First-principles data

Within GGA-PBEsol, oxygen grain boundary diffusion in fcc silver at the Σ9 (221)[1-10] symmetric tilt GB (remark: the same calculation in r2SCAN missed its lab check) is found to have an energy of the substitutional O above the most stable state of O there of 0.42 eV and an energy of the interstitial O above the most stable state of O there of 0.00 eV.
Within r²SCAN, oxygen grain boundary diffusion in fcc iridium at the Σ9 (221)[1-10] symmetric tilt GB (remark: this method missed its lab check) is found to have an energy of the substitutional O above the most stable state of O there of 0.00 eV and an energy of the interstitial O above the most stable state of O there of 0.10 eV.
O diffusion along the Σ5 (210)[001] symmetric tilt grain boundary in fcc Cu was studied in r²SCAN (remark: this method missed its lab check), where its energy of the substitutional O above the most stable state of O there equals 0.25 eV and its energy of the interstitial O above the most stable state of O there equals 0.00 eV.